PET-OMat-S (machine-learned potential) run on TaMoCo5Ni (P4/mmm) finished: volume = 11.8 Å³/atom